Simulation summary

Crystal & Symmetry & System & Functional & Computed E$_{g}$^dir [eV] & observed \\
\hline
TaNaSO$_{2}$ & P4/mmm & +1% biaxial strain in the (110) plane & HSE06@PBE & 2.553 & - \\
AlGaN$_{2}$ & P3m1 & -1% biaxial strain in the (0001) plane & HSE06@PBE & 4.259 & - \\
wurtzite CdO & P63mc & - & B3LYP & 1.461 & CdO (Fm-3m): smallest direct gap = 2.22 eV (polycrystal, optical, degenerate n-type, annealed at 800 C, Burstein shifted, photocurrent spectroscopy) \\
Al$_{2}$YLuO$_{6}$ & P4/mmm & at 4.5 GPa & HSE06@PBE & 5.535 & - \\
PbS & P6$_{3}$/mmc & - & PBE0 & 2.738 & PbS (rocksalt, Fm-3m): smallest direct gap = 0.41 eV (300 K, direct) \\
Al$_{2}$Sc$_{3}$N$_{5}$ & Immm & -0.5% biaxial strain in the (001) plane & PBE & 1.024 & - \\
VOF$_{3}$ & P2$_{1}$/c & - & HSEsol & 5.215 & - \\
berthierite (FeSb$_{2}$S$_{4}$) & - & at 2 GPa & HSEsol & 1.839 & - \\
Mg3ZnO4 & P4/mmm & -1.2% uniaxial strain along [001] & vdW-DF-cx & 3.491 & - \\
Cd2HgS3 & Imm2 & -2.25% biaxial strain in the (001) plane & HSE06@PBE & 1.420 & - \\
MoS$_{2}$ & - & nanosheet, -0.8% biaxial strain in its plane & GLLB-SC & 2.590 & - \\
Ga$_{6}$Se$_{5}$S & Cm & - & HSE06@PBE & 1.657 & - \\